Calculated properties

rhombohedral Sr$_{2}$YRuO$_{6}$ (strontium yttrium ruthenate) (R$\bar{3}$) / DFT (PBE) / density: 5.463 g cm⁻³ / average nearest-neighbor distance: 2.113 Å / unit-cell parameter a: 5.873 Å / lattice parameter c: 14.08 Å / ⟨d$_{NN}$⟩ (Y site, 6-fold coordination): 2.227 Å